scalar-relativistic PBE0 run on an isolated pair of neutral As and La atoms, lowest electronic state found, relative to the separate atoms (remark: not checked against measurements) finished: two-body interaction energy at 2.2 Å separation = -2.713 eV
r²SCAN+rVV10 run on AlN(10-10), with one OH on each top Al and one H on each top N, after replacing 1.1 OH per nm² by Cl, 0.93 nm² cell (remark: from a provisional projection; the starting surface has a lower form) finished: Cl-Al ICOHP (avg.), added Cl attached to 1 Al = -6.95 eV, mean chlorine–aluminum bond order (ICOBI) for added chlorine bound to 1 Al = 0.79
r²SCAN on HSE06 geometries run on β-silicon nitride, Au_Si, charge +1, spin 1, about C1 symmetry, nucleus: Si with 4 N at 1.70 to 1.76 Å, 1.76 Å from the atom with the most spin finished: site spin magnetisation (Voronoi-cell integration) = 0.007 electrons
RPBE//r²SCAN+rVV10 run on initially bare Ni(100), after adsorbing 1.0 H per nm², reaction 1/2 H2(g) → H(surface), 0.96 nm² cell (remark: r2SCAN+rVV10 missed its lab check) finished: average reaction energy from zero to this coverage = -0.35 eV
transition-state theory on ωB97M-V//r²SCAN+rVV10 run on hydroxylated monoclinic ZrO2(-111), with 4.5 bridging OH per nm², tricarbonyl(trimethylenemethane)ruthenium adsorbed on a full inhibitor layer of butanethiol (bound by BuSH + OH* → C4H9S* + H2O; 3.0 per nm²), 1.33 nm² cell (remark: not checked against measurements; with estimated vibrations) finished: molecular desorption activation energy from the local Arrhenius slope at 250 °C = 0.90 eV, log10 of the molecular desorption rate constant in s⁻¹ at 150 °C = 6.8, log10 of the molecular desorption rate constant in s⁻¹ at 250 °C = 8.9, log10 of the molecular desorption rate constant in s⁻¹ at 350 °C = 10.3
HSE06 on r²SCAN geometries run on amorphous 1:3:2 indium-gallium-zinc oxide, Zn atom (bonded to 4 O; 3.96 Å from the defect) at an O vacancy (charge 0; the missing O was bonded to 1 In, 1 Ga and 2 Zn; nearest metals Ga at 1.4 Å, Zn at 1.4 Å, In at 2.5 Å, Zn at 2.7 Å and Zn at 3.4 Å) (remark: such values missed their lab check; a learned potential made the glass) finished: ⁶⁷Zn C_Q = 21.6 MHz
transition-state theory on rev-vdW-DF2//r²SCAN+rVV10 run on clean (110) surface of tungsten, (cyclopentadienyl)trimethoxohafnium adsorbed on a full inhibitor layer of bis(dimethylamino)dimethylsilane (bound by SiMe2(NMe2)2 → SiC4H12N* + C2H6N*; 1.3 per nm²), at a gas pressure of 10 Pa, in a 1.48 nm² simulation cell (remark: not checked against measurements; with estimated vibrations) finished: log10 of the fractional coverage of physisorbed or chemisorbed intact molecules in equilibrium with the gas at 250 °C, not counting reactions = -10.2
HSE06 ΔSCF on r²SCAN+rVV10 geometries run on bare alpha-Al2O3 (0001), C atom (in C8H24N4Ta; bonded to 3 H and N; one of 8 alike) of reacted Ta(NMe2)5 (split into C8H24N4Ta (on Al and O) and C2H6N (on Al)), adsorption density 0.73 nm⁻² (remark: its lab check passed, but had no case like this; other products may be lower) finished: C 1s core-level binding energy (CLBE, from the surface's pre-adsorption vacuum level, aligned to one measured peak) = 290.97 eV
RPBE + defect scattering theory run on cubic silver (space group Fm-3m, No. 225), substitutional vanadium finished: dilute-limit defect resistivity per at.% = 7.08 μΩ cm per at.%
rev-vdW-DF2 with spin-orbit coupling run on vertical heterostructure of one HfS2 monolayer on one polar α-In2Se3-type Ga2S3 monolayer, 1×1 on 1×1 unit cells, polar layer strained to match, value with its dipole toward HfS2 minus value with it pointing away (remark: not checked against measurements) finished: variation of the valence band offset (VBO), taken as the edge of HfS2 minus that of the polar layer = -1.337 eV, change in the average electrostatic potential at the HfS2 atoms relative to that at the polar-layer atoms = 1.337 V
r²SCAN with semicore states run on a-InGaZnO4 at a low density of 5.53 g/cm³, Ga atom (bonded to 4 O at 1.77 to 1.89 Å), defect-free, melt-quenched sample 3 (remark: such values missed their lab check; a learned potential made the glass) finished: ⁷¹Ga quadrupole coupling constant (C_Q) = -24.2 MHz
scalar-relativistic r²SCAN run on an isolated pair of neutral Cr and Sr atoms, lowest electronic state found finished: E(HOMO) at a distance of 0.25 Å = -4.63 eV, E(HOMO) at a distance of 0.3 Å = -5.37 eV, E(HOMO) at a distance of 0.35 Å = -3.99 eV, E(HOMO) at a distance of 0.4 Å = -4.72 eV, E(HOMO) at a distance of 0.45 Å = -4.46 eV, E(HOMO) at a distance of 0.5 Å = -4.42 eV
TASK run on O-deficient site (V_O) with added H close to the a-Al2O3/a-SiO2 interface, at a depth of 0.6 Å in amorphous Al2O3 from interface 1 (remark: one site in one model; a metastable level in HSE06; the glass itself may hold the carrier; includes a wider rearrangement of the stack; the same calculation in HSE06 missed its lab check) finished: +1/0 CTL referenced to the VBM of amorphous Al2O3 = 5.48 eV
HSE06-D3(BJ)//r²SCAN+rVV10 run on a-SiO2 with 4.1 surface OH sites per nm², etch step (*O)SiF3 + PF3(g) → *OPF2 + SiF4(g) (PF3 breaking the last Si-O back bond; once the site has reacted with 2 HF), Si site, reactant r(Si-F) = 1.56, 1.57, 1.57 Å and r(Si-O) = 1.60 Å, rupture of the 1.60 Å bond, A_cell = 1.45 nm² (remark: one patch of a glass that a learned potential made; one site of one small amorphous model; the surface is metastable, as it has a lower form) finished: bottom of the slab's unoccupied states relative to vacuum at the end of the step, with any evolved gas removed = -1.79 eV
LAK run on orthorhombic YPtSi (space group Pnma, No. 62), at the r2SCAN equilibrium geometry, lattice constants ordered b < a < c finished: a-axis ρ₀λ figure of merit in the constant-mean-free-path approximation = 23.4 ×10⁻¹⁶ Ω m², (ρ₀λ)_b, constant mean free path = 10.8 ×10⁻¹⁶ Ω m², resistivity–mean free path product for transport along c, constant-λ approximation = 22.2 ×10⁻¹⁶ Ω m², resistivity times electron mean free path (same λ for all states, from the directional mean of the conductivity) = 16.7 ×10⁻¹⁶ Ω m²
r²SCAN ΔSCF on HSE06 geometries run on Al2O3/In0.5Ga0.5As(001) stack (cation-terminated substrate), Al atom (bonded to 4 O at 1.78 to 2.12 Å; 1.7 Å from the defect's centre; 2.0 Å into the amorphous Al2O3 from the interface) at an O vacancy (charge 0; 3.3 Å into the amorphous Al2O3 from the interface) in a stack (remark: atoms' shifts narrowly missed their lab check; one small model of the interface; the alloy is an ordered stand-in; the frozen core made Al's shifts 12% off in test molecules) finished: Al 2p CLS vs. the same atom with the defect absent = -0.28 eV